Computed values

With HISS, we obtain for an In vacancy near the interface of amorphous HfO2 on amorphous In2O3 (3.0 Å into the amorphous In2O3 from interface 1) (remark: one site in one model; a metastable level in HSE06; the glass itself may hold the carrier; includes a wider rearrangement of the stack; the same calculation in HSE06 missed its lab check) a Fermi level above the amorphous In$_2$O$_3$ VBM at which charge states +1 and 0 have equal formation energy of 1.99 eV and a Fermi level above the amorphous In$_2$O$_3$ VBM at which charge states -2 and -3 have equal formation energy of 2.17 eV.